{"compound": "Mn₂AgS₄", "space_group": "Fd-3m", "method": "r²SCAN", "sulfur electric field gradient (EFG) asymmetry parameter": 0.00, "absolute value of eQV_zz/h at the sulfur nucleus [MHz]": 0.385, "highest zero-field quadrupole resonance frequency of the S nuclei [MHz]": 0.193}
{"compound": "NdCeS₃", "space_group": "Pnma", "method": "r²SCAN", "VBM offset between the two spin channels [eV]": 1.04, "E_CBM(opposite spin) − E_CBM [eV]": 0.08}
{"compound": "magnesium dititanate", "space_group": "Cmcm", "method": "HSE06", "calculated electronic band gap [eV]": 4.52, "expt.": "band gap = 3.4 eV (pseudobrookite)"}
{"compound": "ScY₃Ca₄Te₈", "space_group": "R-3m", "method": "r2SCAN+rVV10", "Vzz(Y) [×10²¹ V/m²]": -0.48, "yttrium electric field gradient (EFG) asymmetry parameter": 0.41, "Vzz(Sc) [×10²¹ V/m²]": -0.39, "scandium electric field gradient (EFG) asymmetry parameter": 0.00, "absolute value of eQV_zz/h at the scandium nucleus [MHz]": 2.05, "highest zero-field quadrupole resonance frequency of the Sc nuclei [MHz]": 0.440}
{"compound": "TaNi15Cu4", "space_group": "P4/mmm", "method": "r²SCAN", "magnetic moment on the tantalum atom [μ_B]": -0.05}
{"compound": "Al₂Pd₂Y", "space_group": "P4/nmm", "method": "r²SCAN", "mean Bader charge on yttrium atoms [e]": 1.77, "mean Bader charge on palladium atoms [e]": -2.39, "mean Bader charge on aluminum atoms [e]": 1.51}
{"compound": "ScYH₂Cl₄", "space_group": "P-6m2", "method": "r2SCAN+rVV10", "electron effective mass in the ab plane [m₀]": 2.6}
{"compound": "silver tungstate", "space_group": "Pnnm", "method": "r2SCAN shifted to the HSE06 gap", "photon energy hν at the 1 per micron onset of direct absorption [eV]": 3.44, "calculated E_onset − Eg [eV]": 0.54, "photon energy hν at the 10 per micron onset of direct absorption [eV]": 4.09, "optical absorption coefficient for vertical transitions at a wavelength of 589 nm [per μm]": 0.00, "ideal solar cell efficiency for a 0.5 μm thick absorber with direct absorption only [%]": 2.3}
{"compound": "Eu₄OCl₆", "space_group": "P6₃mc", "method": "HSE06", "calculated direct gap Eg^dir [eV]": 3.30}
{"compound": "Pb₂PdNiSc₂Li₂", "space_group": "P-4m2", "method": "r²SCAN", "mean atomic volume [A^3/atom]": 17.1}
{"compound": "Ag₂Cu₅Pd₂", "space_group": "C2/m", "method": "r²SCAN", "absorption cross section per unit volume of a small sphere in water from 400 to 700 nm [μm²/μm³]": 24, "absorption cross section per unit volume of a small sphere in water from 700 to 1350 nm [μm²/μm³]": 4.4}
{"compound": "Np₃GdK₄O₁₂", "space_group": "C2/m", "method": "r2SCAN+U", "shortest Np–O distance [angstrom]": 1.98, "shortest Gd–O distance [angstrom]": 2.28, "shortest K–O distance [angstrom]": 2.99}
{"compound": "Sn₂IrLa₄", "space_group": "C2/m", "method": "r²SCAN", "La 5d PDOS per atom integrated over occupied states": 2.1, "occupied La 5d band center relative to the Fermi level [eV]": -1.91, "La 4f PDOS per atom integrated over occupied states": 0.2, "occupied La 4f band center relative to the Fermi level [eV]": -1.72, "Ir 5d PDOS per atom integrated over occupied states": 7.9, "occupied Ir 5d band center relative to the Fermi level [eV]": -2.81}
{"compound": "Bi₂LaO₄I", "space_group": "P4/mmm", "method": "r2SCAN with spin–orbit coupling", "spin splitting ΔEVB [meV]": 0.00, "spin-splitting parameter α of the valence band [eV Å]": 0.00, "conduction-band spin splitting Δc [meV]": 0.00, "spin-splitting parameter α of the conduction band [eV Å]": 0.00}
{"compound": "AlCrV2O6", "space_group": "R3", "method": "r2SCAN+U", "O 2p PDOS per atom integrated over occupied states": 5.1, "centroid of the occupied O 2p PDOS (E_VBM = 0) [eV]": -4.67}
{"compound": "AuHgTlTe₂", "space_group": "P2/c", "method": "r2SCAN+rVV10", "g(EF) [per eV per atom]": 0.026}